{"compound": "antipolar Pbca phase of HfO2 with La substituted on 6.25% of the cation sites and 1.56% of the O sites vacant for charge compensation", "system": "εxx = εyy = 0% referred to the polar phase's (111) plane, this phase's own lowest-energy orientation, one SQS realization, Hf30La2O63", "method": "DFT-LDA", "remark": "not checked against measurements", "short lattice constant of the pseudocubic cell [Å]": 4.980, "median of the three pseudocubic lattice parameters [Å]": 5.039, "length of the longest pseudocubic cell edge [Å]": 5.206}
{"compound": "B-doped silica glass with B/Si = 4/15 (simulated as Si30B8O72)", "system": "reaction Si-O + H2 → Si-H + H-O of one molecule with one Si-O bond, one 1.62 Å bond chosen for a low-energy saddle point, first coordination shell 4 O around the attacked Si and 1 B + 1 Si around the leaving O, whose bond angle is 136°", "method": "r2SCAN on r2SCAN+rVV10 geometries", "remark": "the same calculation in r2SCAN+rVV10 missed its lab check on reaction energies; the glass is a bond-switching model", "product-state energy with the free molecule plus empty glass as the zero of energy (negative = more stable) [eV]": 0.94}
{"compound": "gas-phase dissociative ionization e⁻ + RuH(iPr-amd)(CO)2 → RuH(iPr-amd)(CO) + CO⁺ + 2 e⁻", "system": "iPr-amd: N,N'-diisopropylacetamidinato", "method": "ωB97M-V//ωB97X-D3(BJ)", "remark": "not checked against measurements", "0 K thermochemical threshold energy [eV]": 16.29}
{"compound": "reaction Rh(hfac)(CO)2(g) + 3 NH3(g) → Rh(s) + 3 HCN(g) + 4 CO(g) + 1/2 H2(g) + 6 HF(g)", "system": "hfac: hexafluoroacetylacetonate", "method": "CCSD(T) with measured sublimation enthalpies", "ΔH_rxn(298 K) [eV]": 3.17}
{"compound": "a shorted capacitor of polar (Pca21) Hf0.5Zr0.5O2 (001) between TaN(001) electrodes", "system": "8 cation planes thick, ordered alloy, rock-salt TaN strained to fit the film, abrupt single-domain model, polarization counted from cubic fluorite", "method": "PBEsol on r2SCAN+rVV10 geometries", "remark": "the same calculation in HSE06 missed its lab check; the electrode is strained by up to 6.9%", "Φn (P pointing toward the interface) [eV]": 0.83}
{"compound": "Se-doped InGaZnO4 (R3m, 11.1% of Ga sites substituted, 1.4×10²¹ cm⁻³)", "system": "gallium and zinc occupying different crystal layers, neutral dopant superlattice, r2SCAN cell parameters of the undoped host, site symmetry m (Cs), SOC excluded", "method": "TASK on r2SCAN geometries", "remark": "not checked against measurements; another form is close in energy, and other methods may prefer it", "shift due to doping of the lowest-lying minority-spin state of the split conduction band minimum (CBM) [eV]": -2.719, "spectral weight (SW) of the lowest-energy minority-spin level arising from CBM splitting [%]": 10, "energy of the second-lowest minority-spin CBM-derived level relative to the undoped CBM [eV]": 0.350, "spectral weight of the second-lowest CBM-derived level (minority spin) [%]": 83}
{"compound": "monoclinic HfO2 (-111) surface, originally unterminated, in which S replaces O at 6.9 per square nanometre", "system": "recoil ejection of Hf from the surface, kick along the outward normal to the Hf atom, which has 5 Hf-S bonds to the surface and lies 1.21 Å below the highest atom, 1.31 nm² cell at 0 K, one trajectory after a recoil of 16.09 eV, the departing fragment being the kicked atoms with any ligands that hung on them, less any that have broken away", "method": "r2SCAN molecular dynamics", "sphere-projected magnetic moment of the leaving fragment at 13.99 fs [μB]": 0.00, "sphere-projected magnetic moment of the leaving fragment at 25.63 fs [μB]": 0.00, "sphere-projected magnetic moment of the leaving fragment at 40.42 fs [μB]": 0.00, "sphere-projected magnetic moment of the leaving fragment at 53.45 fs [μB]": 0.00, "sphere-projected magnetic moment of the leaving fragment at 70.38 fs [μB]": 0.00, "sphere-projected magnetic moment of the leaving fragment at 88.38 fs [μB]": 0.00}
{"compound": "Ag/Al(111) (single adatom, 3% biaxial tensile strain)", "method": "GGA-PBEsol", "remark": "not checked against measurements", "Ed (hopping, easiest direction) [eV]": 0.047, "Ea for exchange with a surface atom [eV]": 0.409}
{"compound": "beta-silicon nitride", "system": "complex of a C substitutional on Si and a N-site vacancy, N site with Si coordination number 3 and average bond distance 1.73 Å, supercell moment 1 μB for charge 0, 0 μB for charge -1, metastable atomic arrangement for charge -1", "method": "r2SCAN meta-GGA", "remark": "such values missed their lab check", "E_rel (q = 0, from the q = -1 geometry) [eV]": 1.64, "Huang–Rhys factor for lattice relaxation after the charge-state change -1 → 0, evaluated in charge state 0": 37, "effective harmonic phonon energy of the q = 0 potential energy curve in the 0/-1 configuration coordinate diagram [meV]": 40, "E_rel (q = -1, from the q = 0 geometry) [eV]": 1.19, "Huang–Rhys factor for lattice relaxation after the charge-state change 0 → -1, evaluated in charge state -1": 25, "effective harmonic phonon energy of the q = -1 potential energy curve in the 0/-1 configuration coordinate diagram [meV]": 42}
{"compound": "C_O-H complex near the a-Al2O3/a-In3GaZn2O8 interface", "system": "0.3 Å into the a-Al2O3 from interface 1", "method": "r2SCAN meta-GGA", "remark": "one site in one model; not checked against measurements", "energy required to remove the H atom to a free neutral atom at fixed defect charge -1 [eV]": 3.79}
{"compound": "galena (lead sulfide)", "space_group": "Fm-3m", "system": "Ir substitutional on Pb", "method": "r2SCAN+rVV10 with HSE06 band edges", "remark": "a charge may not be stable; a further charge may be stable; this method missed its lab check", "upper limit of the stable charge-state range [e]": 1, "lower limit of the stable charge states [e]": -3}
{"compound": "C in-diffusion at Sc-terminated ScSi(010)", "system": "axis convention c < a < b, 1.7 atoms/nm² of C, most stable adsorption site to most stable site at depth ≤ 2.15 Å", "method": "BEEF-vdW + harmonic transition-state theory on rescaled rev-vdW-DF2 geometries and vibrations", "remark": "not checked against measurements; run without spin, though it may be magnetic", "log₁₀(k/s⁻¹) at 200 °C": 5.1, "log₁₀(k/s⁻¹) at 300 °C": 6.5, "log₁₀(k/s⁻¹) at 400 °C": 7.4}